Compound	Case	Functional	Remark	Average static electronic dipole polarizability [Å3]
gaseous NbO(OH)(OiPr)2	name: hydroxodiisopropoxooxoniobium	ωB97M-V without VV10//ωB97X-D3(BJ)	not checked against measurements	19.2